single copper adatom at the B-type step edge, with its triangular microfacet, on rhodium (111) by transition-state theory on r²SCAN+rVV10 with PBEsol's prefactor (remark: this method missed its lab check on barriers; the slab's magnetism may be an artefact) => rate per path of hopping on the terrace (25 °C) 1.5e+10 s⁻¹, rate per path of hopping on the terrace (100 °C) 4.1e+10 s⁻¹
single Cu adatom at a B-type step on Cu(111) with 50% Ru in the edge row, at every other site by transition-state theory on PBEsol (remark: the same calculation in r2SCAN+rVV10 missed its lab check on barriers; the added element's arrangement is assumed; only a scale, as the barrier is under 3 kT) => rate per path of hopping on the terrace (25 °C) 1.9e+11 s⁻¹, rate per path of hopping on the terrace (100 °C) 3e+11 s⁻¹, rate per path of hopping on the terrace (250 °C) 5e+11 s⁻¹, rate per path of hopping on the terrace (400 °C) 6.8e+11 s⁻¹